{"compound": "BaSrYNbO₆", "space_group": "F-43m, no. 216", "method": "the RPA on formation and cohesion (on r²SCAN's orbitals)", "cohesive energy by the RPA [eV per atom]": 6.27, "formation energy by the RPA [eV per atom]": -3.34}